First-principles data

Calculations on the reaction Al(CH3)2* + WF6* → Al(CH3)2F* + WF5* on W(110) with harmonic transition-state theory on r2SCAN+rVV10//rev-vdW-DF2 (remark: the same calculation in rev-vdW-DF2 missed its lab check on barriers; an adsorbed state has a lower form, perhaps behind a barrier; only an estimate, as no saddle converged) yield a log10(k_f/s⁻¹) at 200 °C, per site at unit coverages of 12.0, a log10(k_f/s⁻¹) at 300 °C, per site at unit coverages of 11.8 and a log10(k_f/s⁻¹) at 400 °C, per site at unit coverages of 11.7. Calculations on the reaction CpH* → (Cp)* + H* on Ru/Si-terminated CsCl-type RuSi(110) with harmonic transition-state theory on RPBE//rev-vdW-DF2 yield a decadic logarithm of the forward rate coefficient in s⁻¹ at 200 °C of 4.6, a decadic logarithm of the forward rate coefficient in s⁻¹ at 300 °C of 6.2, a decadic logarithm of the forward rate coefficient in s⁻¹ at 400 °C of 7.4, a log10 of the backward rate constant in site⁻¹ s⁻¹ at 300 °C and unit coverages of 8.2 and a reactive sticking coefficient at 300 °C (log10) of -11.6. Calculations on the dissociation of SiOC(CF₃)(CHC(CF₃)(O))* into hfac* and Si* on Ir(211) (hfac: hexafluoroacetylacetonate) with harmonic transition-state theory on rev-vdW-DF2 (remark: this method missed its lab check on barriers) yield a decadic logarithm of the forward rate coefficient in s⁻¹ at 200 °C of 0.9, a decadic logarithm of the forward rate coefficient in s⁻¹ at 300 °C of 3.1, a decadic logarithm of the forward rate coefficient in s⁻¹ at 400 °C of 4.7 and a log10 of the backward rate constant in site⁻¹ s⁻¹ at 300 °C and unit coverages of 5.0. With harmonic transition-state theory on r2SCAN+rVV10//rev-vdW-DF2, we obtain for the reaction Ti(N(CH3)2)2Cl2* + Al(N(CH3)2)2* → Al(N(CH3)2)2Cl* + Ti(N(CH3)2)2Cl* on Al-terminated Al3Ti(110) (remark: the same calculation in rev-vdW-DF2 missed its lab check on barriers; may include the slab's own magnetism) a log10(k_f/s⁻¹) at 200 °C, per site at unit coverages of 3.7, a log10(k_f/s⁻¹) at 300 °C, per site at unit coverages of 5.3, a log10(k_f/s⁻¹) at 400 °C, per site at unit coverages of 6.5 and a log10 of the backward rate constant in site⁻¹ s⁻¹ at 300 °C and unit coverages of 2.5. Calculations on the reaction cyclo[C(CH3)N(CH3)SiN(CH3)]* → SiN(C(CH3)(NCH3))(CH3)* on Ru(10-11) with harmonic transition-state theory on rev-vdW-DF2 (remark: this method missed its lab check on barriers) yield a decadic logarithm of the forward rate coefficient in s⁻¹ at 200 °C of 11.4, a decadic logarithm of the forward rate coefficient in s⁻¹ at 300 °C of 11.7, a decadic logarithm of the forward rate coefficient in s⁻¹ at 400 °C of 11.9 and a log₁₀ of the backward rate constant k_b (s⁻¹) at 300 °C of 5.7. Calculations on the reaction Si2H6* + Cl* → SiH3SiH2* + HCl* on Sc/Si-terminated ScSi(010) (axes c < a < b) with harmonic transition-state theory on optB88-vdW//rev-vdW-DF2 (remark: the same calculation in rev-vdW-DF2 missed its lab check on barriers; the program warned about an electronic state; a reactant or product has no intact minimum) yield a log10(k_f/s⁻¹) at 200 °C, per site at unit coverages of -16.3, a log10(k_f/s⁻¹) at 300 °C, per site at unit coverages of -11.1 and a log10(k_f/s⁻¹) at 400 °C, per site at unit coverages of -7.5. Calculations on the reaction Rh(EtCp)* + H* → Rh* + EtCpH* on Rh(211) (EtCpH: 1-ethylcyclopentadiene) with harmonic transition-state theory on RPBE//rev-vdW-DF2 (remark: the saddle is only one stage's, and another may be higher; DFT didn't follow the whole path; the saddle is mainly another motion than the bond's breaking) yield a log10(k_f/s⁻¹) at 200 °C, per site at unit coverages of -0.7, a log10(k_f/s⁻¹) at 300 °C, per site at unit coverages of 1.5, a log10(k_f/s⁻¹) at 400 °C, per site at unit coverages of 3.1 and a log10 of the backward rate constant in site⁻¹ s⁻¹ at 300 °C and unit coverages of 5.9. Calculations on the decomposition of surface-bound CH₃CH to surface-bound CH₃ and CH on silicon-terminated tetragonal WSi₂(112) with harmonic transition-state theory on r2SCAN+rVV10//rev-vdW-DF2 (remark: the same calculation in rev-vdW-DF2 missed its lab check on barriers; the surface itself rearranges) yield a decadic logarithm of the forward rate coefficient in s⁻¹ at 200 °C of -6.8, a decadic logarithm of the forward rate coefficient in s⁻¹ at 300 °C of -3.3, a decadic logarithm of the forward rate coefficient in s⁻¹ at 400 °C of -0.8 and a log10 of the backward rate constant in site⁻¹ s⁻¹ at 300 °C and unit coverages of -12.2. Calculations on the OCCHCO* fragmentation step giving CHCO* + CO* on an Co(0001) slab with harmonic transition-state theory on rev-vdW-DF2 (remark: this method missed its lab check on barriers) yield a decadic logarithm of the forward rate coefficient in s⁻¹ at 200 °C of 9.2, a decadic logarithm of the forward rate coefficient in s⁻¹ at 300 °C of 10.0, a decadic logarithm of the forward rate coefficient in s⁻¹ at 400 °C of 10.6 and a log10 of the backward rate constant in site⁻¹ s⁻¹ at 300 °C and unit coverages of 1.3. Calculations on the reaction MoOI4* → MoI4* + O* on Si-terminated hexagonal MoSi2(10-11) with harmonic transition-state theory on rev-vdW-DF2 (remark: this method missed its lab check on barriers; the saddle has no imaginary mode on a rigid slab; further bonds break past the saddle) yield a decadic logarithm of the forward rate coefficient in s⁻¹ at 200 °C of 9.5, a decadic logarithm of the forward rate coefficient in s⁻¹ at 300 °C of 10.0, a decadic logarithm of the forward rate coefficient in s⁻¹ at 400 °C of 10.3 and a reactive sticking coefficient at 300 °C (log10) of 0.0. Calculations on Al(CH₃)₂Cl* → Al(CH₃)₂* + Cl* on Ni(111) with harmonic transition-state theory on rev-vdW-DF2 (remark: this method missed its lab check on barriers; a bond is so stretched that an adsorbate may be little more than its pieces; a pose with a barely broken bond is lower; the path may not begin at the reactant's pose; it probably has a faster way to split) yield a decadic logarithm of the forward rate coefficient in s⁻¹ at 200 °C of 12.0, a decadic logarithm of the forward rate coefficient in s⁻¹ at 300 °C of 12.0 and a decadic logarithm of the forward rate coefficient in s⁻¹ at 400 °C of 12.1. Calculations on the reaction SiHF2* → SiF2* + H* on Mo(111) with harmonic transition-state theory on rev-vdW-DF2 (remark: this method missed its lab check on barriers) yield a decadic logarithm of the forward rate coefficient in s⁻¹ at 200 °C of 10.6, a decadic logarithm of the forward rate coefficient in s⁻¹ at 300 °C of 11.1, a decadic logarithm of the forward rate coefficient in s⁻¹ at 400 °C of 11.4 and a log10 of the backward rate constant in site⁻¹ s⁻¹ at 300 °C and unit coverages of 9.3. With harmonic transition-state theory on rev-vdW-DF2, we obtain for CH₂CHCH₂(a) → CH₂CHCH(a) + H(a) on CoAl(110)-Al/Co (remark: this method missed its lab check on barriers) a decadic logarithm of the forward rate coefficient in s⁻¹ at 200 °C of 8.2, a decadic logarithm of the forward rate coefficient in s⁻¹ at 300 °C of 9.0, a decadic logarithm of the forward rate coefficient in s⁻¹ at 400 °C of 9.6 and a log10 of the backward rate constant in site⁻¹ s⁻¹ at 300 °C and unit coverages of 7.1. With harmonic transition-state theory on RPBE//rev-vdW-DF2, we obtain for the reaction cyclo[C(CH)CCHCHCH]* → cyclo[CCCHCHCH]* + CH* on Al/Sc-terminated Al3Sc(111) a decadic logarithm of the forward rate coefficient in s⁻¹ at 200 °C of -0.7, a decadic logarithm of the forward rate coefficient in s⁻¹ at 300 °C of 1.6, a decadic logarithm of the forward rate coefficient in s⁻¹ at 400 °C of 3.3 and a log10 of the backward rate constant in site⁻¹ s⁻¹ at 300 °C and unit coverages of 4.3. Calculations on Si₃H₈(ads) → SiH₃SiH₂(ads) + SiH₃(ads) on PtSi(011) with Si termination, axes b < a < c with harmonic transition-state theory on RPBE//rev-vdW-DF2 (remark: the reactant is unbound in this method, so this means little) yield a decadic logarithm of the forward rate coefficient in s⁻¹ at 200 °C of 3.6, a decadic logarithm of the forward rate coefficient in s⁻¹ at 300 °C of 5.2 and a decadic logarithm of the forward rate coefficient in s⁻¹ at 400 °C of 6.2. With harmonic transition-state theory on rev-vdW-DF2, we obtain for the dissociation of Al(N(CH₃)₂)2F* into Al(N(CH₃)₂)2* and F* on Al/Rh-terminated RhAl(110) (remark: this method missed its lab check on barriers) a decadic logarithm of the forward rate coefficient in s⁻¹ at 200 °C of 3.9, a decadic logarithm of the forward rate coefficient in s⁻¹ at 300 °C of 5.7, a decadic logarithm of the forward rate coefficient in s⁻¹ at 400 °C of 6.9, a log10 of the backward rate constant in site⁻¹ s⁻¹ at 300 °C and unit coverages of 11.6 and a reactive sticking coefficient at 300 °C (log10) of 0.0. With harmonic transition-state theory on RPBE//rev-vdW-DF2, we obtain for Al(CH₃CH(CH₂)CH₃)(CH₂CHCH₂)* → Al(CH₂CHCH₂)* + CH₃CH(CH₂)CH₃* on NiAl(110) (mixed Al/Ni termination) a decadic logarithm of the forward rate coefficient in s⁻¹ at 200 °C of 4.1, a decadic logarithm of the forward rate coefficient in s⁻¹ at 300 °C of 5.6, a decadic logarithm of the forward rate coefficient in s⁻¹ at 400 °C of 6.6 and a log10 of the backward rate constant in site⁻¹ s⁻¹ at 300 °C and unit coverages of 8.9. Calculations on splitting of chemisorbed CH₃N into adsorbed CH₂N and a hydrogen adatom on Al-terminated Al₃Ta(110) with harmonic transition-state theory on RPBE//rev-vdW-DF2 yield a decadic logarithm of the forward rate coefficient in s⁻¹ at 200 °C of 2.2, a decadic logarithm of the forward rate coefficient in s⁻¹ at 300 °C of 4.1, a decadic logarithm of the forward rate coefficient in s⁻¹ at 400 °C of 5.5 and a log10 of the backward rate constant in site⁻¹ s⁻¹ at 300 °C and unit coverages of 13.1. Calculations on splitting of chemisorbed SiH₂Br into adsorbed SiHBr and a hydrogen adatom on Si-terminated NbSi₂(101̄2) with harmonic transition-state theory on rev-vdW-DF2 (remark: this method missed its lab check on barriers; further bonds break past the saddle) yield a decadic logarithm of the forward rate coefficient in s⁻¹ at 200 °C of 13.0, a decadic logarithm of the forward rate coefficient in s⁻¹ at 300 °C of 13.1, a decadic logarithm of the forward rate coefficient in s⁻¹ at 400 °C of 13.1 and a log10 of the backward rate constant in site⁻¹ s⁻¹ at 300 °C and unit coverages of 9.6. With harmonic transition-state theory on RPBE//rev-vdW-DF2, we obtain for the reaction EtCpH* → (EtCp)* + H* on Al-terminated RuAl(100) (EtCpH: 1-ethylcyclopentadiene) a decadic logarithm of the forward rate coefficient in s⁻¹ at 200 °C of 8.9, a decadic logarithm of the forward rate coefficient in s⁻¹ at 300 °C of 9.7, a decadic logarithm of the forward rate coefficient in s⁻¹ at 400 °C of 10.3, a log10 of the backward rate constant in site⁻¹ s⁻¹ at 300 °C and unit coverages of 5.8 and a reactive sticking coefficient at 300 °C (log10) of -6.4. Calculations on the reaction TaH2(Cp)* → TaH2* + (Cp)* on Si-terminated TaSi2(10-12) with harmonic transition-state theory on optB88-vdW//rev-vdW-DF2 (remark: the same calculation in rev-vdW-DF2 missed its lab check on barriers; the surface itself rearranges; the path may rise further; the barrier may be far too high, as the path may not begin at the reactant's lowest pose; only an estimate, as no saddle converged) yield a decadic logarithm of the forward rate coefficient in s⁻¹ at 200 °C of -13.3, a decadic logarithm of the forward rate coefficient in s⁻¹ at 300 °C of -8.6, a decadic logarithm of the forward rate coefficient in s⁻¹ at 400 °C of -5.3 and a log10 of the backward rate constant in site⁻¹ s⁻¹ at 300 °C and unit coverages of 8.0. Calculations on the surface reaction AlH(CH₃)Br* → Al(CH₃)Br* + H* on the Al-terminated γ-TiAl(110) surface with harmonic transition-state theory on rev-vdW-DF2 (remark: this method missed its lab check on barriers) yield a decadic logarithm of the forward rate coefficient in s⁻¹ at 200 °C of 13.0, a decadic logarithm of the forward rate coefficient in s⁻¹ at 300 °C of 13.1, a decadic logarithm of the forward rate coefficient in s⁻¹ at 400 °C of 13.1, a log10 of the backward rate constant in site⁻¹ s⁻¹ at 300 °C and unit coverages of 8.4 and a reactive sticking coefficient at 300 °C (log10) of 0.0. With harmonic transition-state theory on optB88-vdW//rev-vdW-DF2, we obtain for the reaction Ir(CH2CHCH2)(CH2CHCH)* → Ir(CH2CHCH2)* + CH2CHCH* on Si-terminated IrSi(011) (axes b < a < c) (remark: the same calculation in rev-vdW-DF2 missed its lab check on barriers; the barrier may be too low, as DFT didn't follow the whole path) a decadic logarithm of the forward rate coefficient in s⁻¹ at 200 °C of 10.3, a decadic logarithm of the forward rate coefficient in s⁻¹ at 300 °C of 11.0, a decadic logarithm of the forward rate coefficient in s⁻¹ at 400 °C of 11.4 and a log10 of the backward rate constant in site⁻¹ s⁻¹ at 300 °C and unit coverages of 6.0. With harmonic transition-state theory on r2SCAN+rVV10//rev-vdW-DF2, we obtain for Ti(CH₃)(NH₃)Cl₃(a) → Ti(CH₃)(NH₂)Cl₃(a) + H(a) on TiN(100)-N/Ti (remark: the same calculation in rev-vdW-DF2 missed its lab check on barriers) a decadic logarithm of the forward rate coefficient in s⁻¹ at 200 °C of -1.6, a decadic logarithm of the forward rate coefficient in s⁻¹ at 300 °C of 0.8, a decadic logarithm of the forward rate coefficient in s⁻¹ at 400 °C of 2.6 and a log10 of the backward rate constant in site⁻¹ s⁻¹ at 300 °C and unit coverages of 2.6.